At the HSE06 ΔSCF level, a Si atom (bonded to 3 O at 1.58 to 1.62 Å and 1 F at 1.70 Å; bonded to the added F; 0.2 Å into the amorphous Al2O3 from the interface) at an O vacancy with added 2 F (charge 0; 0.2 Å into the amorphous Al2O3 from the interface) in a stack of amorphous SiO$_{2}$ with an amorphous Al$_{2}$O$_{3}$ overlayer (remark: atoms' shifts narrowly missed their lab check; one small model of the interface; the frozen core made Si's shifts 12% too large in test molecules; includes this model's interface dipole) shows a core-level Si 2p binding-energy shift (relative to the mean line inside the amorphous SiO2 without the defect) of 0.54 eV.
According to r²SCAN, an O atom (bonded to 1 In and 2 Ga; 3.10 Å from the defect) at interstitial H (charge +1; as a hydroxyl; nearest metals Ga at 2.4 Å, Ga at 2.5 Å, In at 2.5 Å, Ga at 2.6 Å and In at 2.8 Å) in a-In-Ga-O (cation ratio In:Ga = 1:2) (remark: such values missed their lab check; a learned potential made the glass; the sign means little, as η is near 1) has a quadrupole coupling C_Q of ¹⁷O of -4.82 MHz and a field-gradient asymmetry η of 0.94.
According to r2SCAN+rVV10, the etch step (*Ge)(*GeH)2GeH + Br(g) → (*Ge)(*GeH)2Ge• + HBr(g) (Br• taking H) on Ge(110), with one H on each top Ge atom (1.36 nm² cell) (remark: other bonds change too; the etchant has already bound at the start; the saddle may be that of another motion; so low a frequency is only rough) has a lower bound on the transition state's imaginary frequency of 18 cm-1.
According to r2SCAN+rVV10, amorphous SiO$_{2}$ with free OH (rearranged, 4.1 HCl adsorbed per nm²) (1.45 nm² slab cell) (remark: a rebuilt layer, which a real surface needn't reach; one patch of a glass that a learned potential made) has a lowest unoccupied level of the slab's upper half (relative to vacuum) of -2.38 eV.
According to harmonic transition-state theory on r2SCAN+rVV10//rev-vdW-DF2, the reaction Ru(cymene)(chd)* → Ru(cyclo[C(CH(CH3)2)CHCHC(CH2)CHCH])(chd)* + H* on Ru(0001) precovered with 5.0 O per nm² (1.59 nm² cell, chd: 1,3-cyclohexadiene, cymene: p-cymene) (remark: the same calculation in rev-vdW-DF2 missed its lab check on clean surfaces' barriers; may be too fast, as any rise to the separated fragments isn't counted) has a log10 of the forward rate constant in s⁻¹ (200 °C) of 10.8, a log10 of the forward rate constant in s⁻¹ (300 °C) of 11.1 and a log10 of the forward rate constant in s⁻¹ (400 °C) of 11.3.
At the RPBE-D3//r2SCAN+rVV10 level, N$_{2}$ adsorbed on GaN(0001) with NH$_{2}$ on 3/4 of the top Ga atoms and NH$_{3}$ on the remaining 1/4 (non-dissociative adsorption, θ = 0.95 nm⁻²) (remark: not checked against measurements; the slab has an unscreened polarization field) shows an adsorption energy (negative if bound) of -0.10 eV.
At the r2SCAN molecular dynamics level, the recoil ejection of HCl from the surface of hydroxylated monoclinic HfO2(001), with 7.6 bridging OH per nm², then modified (added HCl: 7.6 per nm²) (kick along the outward normal to the group HCl as a whole, which has no covalent bonds to the surface and whose Cl is outermost, 1.06 nm² cell at 0 K, one trajectory after a recoil of 0.3624 eV) shows a magnetic moment within the HCl's atomic spheres (at 38.8 fs) of 0.00 μB, a magnetic moment within the HCl's atomic spheres (at 83.8 fs) of 0.00 μB and a magnetic moment within the HCl's atomic spheres (at 139.3 fs) of 0.00 μB.
According to DD-PBE0 on HSE06 geometries, Mg on Si's site next to Sc on Si's site in 4H-SiC (P63mc) (4H polytype, charge -1, spin 1, on the hexagonal site of Si and the quasi-cubic site of Si, about C1 symmetry, nucleus: Si with 4 C at 1.80 to 1.89 Å, 1.8 Å from the atom with the most spin) (remark: the ground state is unsure) has a net spin on the atom (in its Voronoi cell) of 0.006 electrons.
According to rev-vdW-DF2, the band of the N-H stretch of NH bonded to two Si (2 modes per cell) at the reacting site before the step N-H* + Hf(NMe2)4 → N-Hf(NMe2)3* + HNMe2 on β-Si$_{3}$N$_{4}$(10$\bar{1}$0) surface terminated with 4.5 NH$_{2}$ and 4.5 NH per nm² (1.3 nm² per periodic cell) has a mean length of the stretching bonds of 1.023 Å.
At the LAK on r2SCAN geometries level, InGaZnO$_{4}$:W (R3m) at a doping concentration of 4.9×10²⁰ cm⁻³ (4% of Zn replaced) (Ga and Zn on distinct layers, neutral supercell dopants, host r2SCAN lattice constants, 3m site symmetry, SOC neglected) (remark: the same calculation in HSE06 missed its lab check) shows an optical effective mass along c (undoped host with as many electrons in rigid bands) of 0.426 m_e and an optical effective mass perpendicular to c (undoped host with as many electrons in rigid bands) of 0.412 m_e.
At the harmonic transition-state theory on r2SCAN+rVV10//rev-vdW-DF2 level, the reaction HfF4* → HfF3* + F* on Si-terminated HfSi(210) (axes b < c < a) (remark: the same calculation in rev-vdW-DF2 missed its lab check on barriers) shows a log10 of the forward rate constant in s⁻¹ (200 °C) of 3.5, a log10 of the forward rate constant in s⁻¹ (300 °C) of 5.3, a log10 of the forward rate constant in s⁻¹ (400 °C) of 6.5, a log10 of the backward rate constant in s⁻¹ (300 °C, per site at unit coverages) of 9.1 and a log10 of the reaction probability per collision from the gas (300 °C) of 0.0.
At the PBEsol level, nickel atoms randomly occupying copper lattice sites in Cu (Fm$\bar{3}$m, cubic) (c = 5.8/100 per lattice site) shows a shortest distance from Ni to the nearest Ni of 2.46 Å, a shortest distance from Ni to the nearest Cu of 2.48 Å and a shortest distance from Cu to the nearest Cu of 2.48 Å.
According to CCSD(T) with measured sublimation enthalpies and rev-vdW-DF2's formation energy of the solid, the reaction Mo(C6H6)2(g) + 8/3 SiH3Cl(g) → MoSi2(s) + 2 C6H6(g) + 2/3 SiCl4(g) + 4 H2(g) has a reaction enthalpy at 298 K of -3.73 eV.
At the rev-vdW-DF2 level, Ni_Ti in Ti(0001) (site depth 4.5 Å) (remark: this method missed its lab check on pure metals; magnetic, but relaxed without spin) shows a substitution energy (Ni taken from ferromagnetic solid Ni, Ti returned to solid Ti) of -0.27 eV.
According to r2SCAN on r2SCAN+rVV10 geometries, an O atom (bonded to H and C, and to Zr of the surface; donating an H bond to O) of intact adsorbed EtCOOH on clean m-ZrO$_{2}$($\bar{1}$11) (adsorbed at a surface density of 0.75 × 10¹⁴ per cm²) (remark: at best metastable, as a reacted form is lower; a bond of the surface opens) has a Bader charge of O (ground state) of -1.22 e, a Bader charge of O (with the core hole, counting its charge) of -0.79 e and an adsorbate's gain of Bader electrons with the core hole (which overstates the charge transfer) of 0.30.
According to harmonic transition-state theory on rev-vdW-DF2, the Al(CH$_{3}$)$_{2}$Cl* → Al(CH$_{3}$)$_{2}$* + Cl* step on Al$_{3}$Ti(110) with Al termination and 10.0 Cl per nm² preadsorbed (slab cell with a surface area of 1.4 nm²) (remark: this method missed its lab check on clean surfaces' barriers; the surface itself rearranges; the layer rearranges into a lower form than its reference; an adsorbed state may be short-lived; counts from the reactant's rearranged layer; may include a further rebuilding of the surface; may be too fast, as any rise to the separated fragments isn't counted; the reactant is unbound in this method, so this means little) has a log10 of the forward rate constant in s⁻¹ (200 °C) of 11.9, a log10 of the forward rate constant in s⁻¹ (300 °C) of 12.0 and a log10 of the forward rate constant in s⁻¹ (400 °C) of 12.1.
According to RPBE, the complex formed by tungsten at an interstitial site and a vacant nickel site in Al$_{3}$Ni$_{2}$ (P$\bar{3}$m1, trigonal) (in a hole beside the vacant site) (remark: not checked against measurements) has a formation energy relative to that of W on Ni's site of -0.46 eV, a formation energy relative to that of W's most stable site (extreme Ni-rich limit, where a native defect costs no energy) of 1.19 eV, a formation energy relative to that of W's most stable site (extreme Al-rich limit, where a native defect costs no energy) of 0.29 eV and a formation energy relative to that of W's most stable site (chemical potentials midway between their two extremes) of 0.74 eV.
At the DD-r2SCAN + one-dimensional multiphonon theory with HSE06 coupling level, the complex formed by a substitutional gold atom and a substitutional sulfur atom in Si (M$_{tot}$ = 2 μ_B at q = +1, M$_{tot}$ = 1 μ_B at q = 0) (remark: the spin is unsure; from an extrapolated curve; other routes probably dominate; such values missed their lab check badly, and real capture can be far faster) shows a direct multiphonon capture cross-section at 300 K (hole capture at charge 0) of 2.8e-17 cm².
At the r2SCAN with half a core hole level, an O atom (neighbours Ga at 1.86 Å (which has 4 O), In at 2.10 Å (5 O), Zn at 2.12 Å (4 O), In at 2.53 Å (6 O)) in amorphous 2:1:1 indium-gallium-zinc oxide (defect-free, melt-quenched sample 6, broadened by 1 eV, energy scale aligned to the experimental peak of ZnO) (remark: such values missed their lab check; a learned potential made the glass) shows an onset of the O K-edge absorption (where the cross-section reaches 0.25 Mb) of 531.45 eV, a centroid of the O K-edge absorption (over 528 to 548 eV) of 538.80 eV, a peak energy of the O K-edge absorption (1st of 4 peaks) of 534.1 eV, a peak energy of the O K-edge absorption (2nd of 4 peaks) of 535.7 eV, a peak energy of the O K-edge absorption (3rd of 4 peaks) of 538.5 eV and a peak energy of the O K-edge absorption (4th of 4 peaks) of 543.1 eV.
At the r²SCAN level, a Zn atom (neighbours O at 1.95, 1.98 and 2.03 Å; H at 1.63 Å; nearest metal Zn at 3.07 Å; 1.63 Å from the defect) at an O vacancy holding one H (charge -1; as H on metal; the missing O was bonded to 1 Ga and 3 Zn; nearest metals Zn at 1.8 Å, Zn at 1.9 Å, Ga at 2.3 Å, Zn at 2.4 Å and Zn at 3.3 Å) in a-Ga-Zn-O (cation ratio Ga:Zn = 1:2) (remark: not checked against measurements; a learned potential made the glass; metals trap two of the electrons, and in HSE06 such forms are almost never as stable as charge +1; includes a lasting rearrangement of the glass; without the cell's charged background, about 0.2 eV higher per unit of positive charge; with the core hole its sign may differ) shows an initial-state Zn 1s binding-energy shift (relative to its element's mean in the defect-free film) of 0.29 eV and an initial-state Zn 1s binding-energy shift (relative to the same atom without the defect) of 0.32 eV.
At the r2SCAN+rVV10 with PBEsol's Born charges and ε∞ level, rutile TiO2 with 1 Lu for Ti and 1 Ta for Ti in 16 formula units (lowest arrangement found, stress-free, space group Cm, the ideal rutile cell's axes a ≤ b, single domain at 0 K and fixed strain) (remark: this method missed its lab check; the rutile cell can't hold a distortion that may lower it; functionals disagree on how polar it is; the cell is polar, so this may be a frozen ferroelectric's response; undoped rutile TiO2 comes out much too soft) shows a permittivity between fields of ±1 MV/cm (along b) of 212, a polarization induced by 1 MV/cm (along b, in the stiffer sense) of 18.35 μC/cm², an energy density stored at 1 MV/cm (along b, in the stiffer sense) of 7.27 J/cm³, a polarization induced by 1 MV/cm (along b, in the softer sense) of 19.05 μC/cm² and an energy density stored at 1 MV/cm (along b, in the softer sense) of 7.80 J/cm³.
At the LAK with a full core hole on r2SCAN geometries level, the O atom (of those within 4 Å) whose 1s level changes most at an O vacancy (charge +2) in a-Ga-Zn-O (cation ratio Ga:Zn = 1:5) (remark: such values missed their lab check; a learned potential made the glass; some sites include a lasting rearrangement of the glass) shows a shift of the onset of the O K-edge absorption (relative to the same atom without the defect, highest of 29 sites) of 0.30 eV, a scatter (1σ) of the shift of the onset of the O K-edge absorption (over 29 sites) of 0.39 eV, a shift of the onset of the O K-edge absorption (relative to the same atom without the defect, mean over the 5 sites where it's bonded to 1 Ga and 2 Zn) of -0.38 eV, a shift of the onset of the O K-edge absorption (relative to the same atom without the defect, mean over the 12 sites where it's bonded to 1 Ga and 3 Zn) of -0.30 eV, a shift of the onset of the O K-edge absorption (relative to the same atom without the defect, mean over the 3 sites where it's bonded to 3 Zn) of -0.60 eV and a shift of the onset of the O K-edge absorption (relative to the same atom without the defect, mean over the 7 sites where it's bonded to 4 Zn) of -0.06 eV.
According to r2SCAN+rVV10, the reaction Mg* + 2 CH3SH(g) → Mg vacancy holding 2 H + Mg(SCH3)2(g) at a top Mg atom (originally bonded to 5 O) on clean MgO(100) (1.41 nm² slab cell) (remark: this method missed its lab check on which materials etch) has an overall reaction energy per atom removed of 2.90 eV.
At the r²SCAN level, an O vacancy near the interface of orthorhombic Hf0.5Zr0.5O2(100) on amorphous Al2O3 (2.9 Å into the amorphous Al2O3 from interface 2, at a site bonded to 3 Al) (remark: one site in one model; the glass itself may hold the carrier; a lower structure may be missing; the same calculation in HSE06 missed its lab check) shows a transition level above valence band of orthorhombic Hf0.5Zr0.5O2 (+2/0) of 4.07 eV.